We ran r²SCAN on CaCoRhGe2 (space group I-4m2) and found that its formation energy is -0.61 eV per atom.
When Ti4CeSr3O12 (space group Pm) is calculated with r2SCAN+U, the states at the Fermi level per eV per atom of its element (Sr 4d) is 0.016, the states at the Fermi level per eV per atom of its element (Ce 5d) is 0.029, the states at the Fermi level per eV per atom of its element (Ce 4f) is 0.028, the states at the Fermi level per eV per atom of its element (Ti 3d) is 0.67 and the states at the Fermi level per eV per atom of its element (O 2p) is 0.017.